Computed values

HfTa3Ga2N2 [P3m1] was studied in SevenNet-0 (machine-learned potential) (remark: doubtful: it relaxed to a cell whose proportions differ from the given one's by over 8%), where its ΔHf equals -0.8 eV atom⁻¹.

Within optB86b-vdW, V6InSb [Pm-3] (remark: doubtful: it includes the strain energy of another functional's geometry) is found to have a ΔHf of 0.0 eV atom⁻¹.